Simulation summary

Within GGA-PBE, In2Na2GeS6 (Cc) (uniaxial [100] strain of +1.5%) is found to have a maximum distance from Na to its first-shell neighbors of 3.156 Å and an average lateral strain of -0.621 %.
NaMnO2 (P-1) (-2.4% biaxial strain in the (001) plane) was studied in GGA-PBEsol, where its maximum distance from Na to its first-shell neighbors equals 2.380 Å and its out-of-plane strain ε⊥ for the (001) orientation equals 1.340 %.
NaFeO2 (C2/m) (-1% uniaxial strain along [001]) was studied in GGA-PBEsol, where its maximum distance from Na to its first-shell neighbors equals 2.350 Å and its average lateral strain equals 0.189 %.